Simulation summary

* AgNiVO4 [R-3]: r2SCAN+rVV10 formation energy from the elements -1.68 eV atom⁻¹
* Mg4Al6O12Se [I-43m]: r2SCAN meta-GGA bulk elastic modulus 107 GPa
* Mg₂Zn₁₄Ge₁₆AsN₃₁ [P1, no. 1], NSP calculation: r2SCAN meta-GGA volume 11.7 Å^3/atom
* Rb3K(TeO3)2 [P-3]: r2SCAN+rVV10 formation energy from the elements -1.67 eV atom⁻¹
* Ag₂CuSbS₄ [I4̄2m, no. 121]: r2SCAN meta-GGA formation energy from the elements -0.20 eV atom⁻¹
* Na₂B₅C₂N₃ [C2/c, no. 15], neutral N vacancy, N-rich regime: r2SCAN meta-GGA formation energy E_f 6.70 eV
* L21 Ni₂ZnGe(110), slab: large: RPBE DFT-RPBE adsorption energy E_ads of H -0.25 eV, DFT-RPBE adsorption energy E_ads of S -1.17 eV, hydrogen adsorption energy minus sulfur adsorption energy calculated with the RPBE functional 0.92 eV
* CsRbGdLuO₄ [P2/m, no. 10]: r2SCAN+rVV10 largest site-resolved magnetic moment 6.86 μ_B, Js 0.00 T, min(E_non-FM) − EFM -2 meV per magnetic atom
* Ba2In5B4N4 [P-6m2]: GGA-PBEsol net magnetization 0.00 μB/atom
* CsIr₆Zn₄As₂ [P4/mmm, no. 123]: r2SCAN meta-GGA computed Eg 0.00 eV
* Si₂C₃H₆(101̄4) [R3̄c, no. 167]: r2SCAN meta-GGA VBM depth below vacuum 5.41 eV
* CsTaMo₃Se₆S₂ [P6̄m2, no. 187]: r2SCAN+rVV10 computed Eg 1.51 eV
* Hf2VCrC3 [Cm]: r2SCAN meta-GGA bulk elastic modulus 203 GPa
* Sn2GeS6 [P-31m]: HSE06 hybrid DFT computed minimum direct band gap 2.31 eV
* Mo4PdInN2 [P2/m]: r2SCAN meta-GGA volume 13.3 Å^3/atom
* Ti₂Ga₂N [P3̄m1, no. 164]: r2SCAN+rVV10 calculated density 6.15 g/cm^3, atomisation energy per atom 5.15 eV atom⁻¹, total density of states (TDOS) at EF 0.415 per eV per atom